Simulation summary

Q: What does r²SCAN+U give for monoclinic lead tungsten fluoride PbWF5 [C2/c]?
A: The effective mass of electrons is 0.72 m0.